{"formula": "layered hexagonal GaN alloyed with Mg and W (12.5% and 4.17% of the cation sublattice, respectively), flat layers imposed", "case": "zero external stress, random alloy modelled by one Ga40Mg6W2N48 SQS", "xc": "LDA", "remark": "not checked against measurements", "energy relative to the wurtzite phase [meV per formula unit]": 324.2}
{"formula": "SiBr4 adsorbed on Si(111), with one H on each top Si atom", "case": "coverage 0.87 per nm², intact", "xc": "r2SCAN+rVV10", "shortest nonbonded distance from adsorbate Br to surface H [Å]": 3.20, "largest change in Br-Si bond length on adsorption [Å]": 0.002}
{"formula": "Co(acac)3 adsorbed on Si-terminated CoSi2(111) precovered with 6.1 Co per nm²", "case": "1.49 nm² cell, acac: acetylacetonate", "xc": "rev-vdW-DF2", "remark": "this method missed its lab check on clean surfaces", "adsorption energy (negative if bound) [eV]": -2.30, "change in adsorption energy from the clean surface (positive if weaker) [eV]": -1.37}
{"formula": "ordered GeSe0.25S0.75", "sg": "P-1", "case": "Re_Ge center, ordered alloy, 2i site coordinated by 2 S and 1 Se, mean distance 2.48 Å", "xc": "HSE06", "emission width at 300 K (electron capture at charge 0) [eV]": 0.26}